DFT results

1. Ag2SnTe2S in Cmc21: G0W0@r2SCAN, with spin-orbit coupling where it matters, at 300 K density-of-states mass of the electrons by G0W0 0.12 mₑ
2. Ag$_2$ZnSiSe$_4$ in I$\bar{4}$: G0W0@r2SCAN, with spin-orbit coupling where it matters, at 300 K density-of-states mass of the electrons by G0W0 0.14 mₑ
3. Ruddlesden–Popper Sr$_3$Ti$_2$O$_7$ in I4/mmm: G0W0@r2SCAN, with spin-orbit coupling where it matters, at 300 K density-of-states mass of the electrons by G0W0 1.47 mₑ
4. In6WO12 in R-3: G0W0@r2SCAN, with spin-orbit coupling where it matters, at 300 K density-of-states mass of the electrons by G0W0 0.24 mₑ
5. SiSe in Cmc21: G0W0@r2SCAN, with spin-orbit coupling where it matters, at 300 K density-of-states mass of the electrons by G0W0 0.67 mₑ
6. Ag2HgSnTe2S2 in C2, start: r²SCAN, carriers: electrons: G0W0@r2SCAN, with spin-orbit coupling where it matters, at 300 K density-of-states mass of the electrons by G0W0 0.09 mₑ
7. Ag2ZnSiO4 in Pc: G0W0@r2SCAN, with spin-orbit coupling where it matters, at 300 K density-of-states mass of the electrons by G0W0 0.34 mₑ
8. Sc2Ti2O7 in C2/m: G0W0@r2SCAN, with spin-orbit coupling where it matters, at 300 K density-of-states mass of the electrons by G0W0 6.11 mₑ
9. Sr$_2$Ti$_3$O$_8$ (strontium titanium oxide) in Cmmm: G0W0@r2SCAN, with spin-orbit coupling where it matters, at 300 K density-of-states mass of the electrons by G0W0 1.69 mₑ
10. Ag$_2$CdSiTe$_2$Se$_2$ in C2: G0W0@r2SCAN, with spin-orbit coupling where it matters, at 300 K density-of-states mass of the electrons by G0W0 0.12 mₑ
11. Au$_2$GeO$_3$ in P2$_1$2$_1$2$_1$: G0W0@r2SCAN, with spin-orbit coupling where it matters, at 300 K density-of-states mass of the electrons by G0W0 1.82 mₑ
12. BaZnBe2O4 in P-62c: G0W0@r2SCAN, with spin-orbit coupling where it matters, at 300 K density-of-states mass of the electrons by G0W0 0.64 mₑ